Calculated properties

crystal	space group	system	theory	remark	result
niobium disilicide	P6₂22, hexagonal	Au diffusion via vacancies, substitutional on the Nb site, paired with V_Nb	optB86b-vdW on r2SCAN geometries	not checked against measurements	binding energy of the solute–vacancy pair (positive values mean binding) 0.29 eV
MoO₂F₂* → MoOF₂* + O* on Mo(110) already carrying 3.6 × 10¹⁴ C₂H₅/cm²	-	surface cell area 1.12 nm²	RPBE//rev-vdW-DF2	the layer rearranges into a higher form than its reference, and a lower one may exist; the clean surface was searched harder than the layer	ΔΔE_TS (covered − clean, each vs. gas phase) 0.48 eV
substitutional Nb on the Ni site 0.7 Å below the Ni-terminated δ-Ni₂Si(100) surface	-	axes chosen so that b < a < c	rev-vdW-DF2	this method missed its lab check on pure metals; the clean slab may be magnetic; a host atom moved far off its site	energy to replace one nickel atom with niobium, using solid niobium and ferromagnetic solid nickel as reservoirs 1.37 eV
orthorhombic Hf0.5Zr0.5O2(100) on amorphous SiO2	-	O vacancy with added H (charge -1; 0.3 Å into the amorphous SiO2 from the interface; nearest its centre are H at 0.0 Å, Si at 1.6 Å and Hf at 2.1 Å) in a stack	PBEsol on HSE06 geometries	atoms' shifts narrowly missed their lab check; one small model of the interface; the alloy is an ordered stand-in; atoms move off their sites	Si 2p ΔBE due to the defect (initial state, single atom, r = 1.6 Å from the defect centre) -1.39 eV; Hf 4f ΔBE due to the defect (initial state, single atom, r = 2.1 Å from the defect centre) -0.38 eV; initial-state O 1s core-level shift (CLS) in binding energy due to the defect for a single atom at 2.4 Å from its centre (lower in value of 2 inequivalent sites there) -0.87 eV; defect-induced chemical shift of the oxygen 1s binding energy (initial state, one atom, higher-valued of 2 environments at 2.4 Å from the defect centre) -0.22 eV; O 1s ΔBE due to the defect (initial state, single atom, r = 2.5 Å from the defect centre) -0.40 eV; O 1s ΔBE due to the defect (initial state, single atom, r = 2.6 Å from the defect centre) -0.25 eV